DFT results

| Crystal | Symmetry | Case | Method | Remark | Result |
|---|---|---|---|---|---|
| zinc-blende GaAs | F-43m | Cu on Ga's site next to Ga on As's site, in its lowest form at each charge | HSE | the spin is unsure | lowest eigenvalue of the elastic dipole tensor in charge state 0 (positive for lattice expansion) -5.8 eV; P_2 (q = 0), elastic dipole tensor eigenvalue with P_1 ≤ P_2 ≤ P_3 (positive for expansion) 2.7 eV; elastic dipole tensor, max. principal value (q = 0, > 0 for expansion) 8.5 eV |
| rhodium aluminide | Pm-3m | silicon atoms randomly occupying aluminum lattice sites, 12% of Al sites, equivalent to 6.1 per 100 total lattice sites | GGA-PBEsol | - | smallest nearest-neighbour separation between silicon atoms 3.00 Å; shortest Si–Al distance 2.94 Å; shortest Si–Rh distance 2.48 Å; smallest nearest-neighbour separation between aluminum atoms 2.92 Å; shortest Al–Rh distance 2.52 Å; smallest nearest-neighbour separation between rhodium atoms 2.77 Å |
| TiSi | Pnma | K migration by the vacancy mechanism, on Si's site, paired with a vacancy of Si, axes b < c < a | PBEsol on r²SCAN geometries | not checked against measurements; the host rearranges differently round the pair and the lone vacancy; in the lowest pair an atom of Ti has filled the Si vacancy and left its own site empty | vacancy–solute binding energy, positive for attraction 1.53 eV |
| interstitial Ga in amorphous Pd₈₀Si₂₀ | - | relaxed from the largest voids, site-averaged | PBEsol on r²SCAN geometries | the same calculation in r2SCAN missed its lab check; a learned potential made the glass; other atoms move most in some hops; single hops understate the barrier to diffusion | smallest single-jump activation barrier 0.87 eV |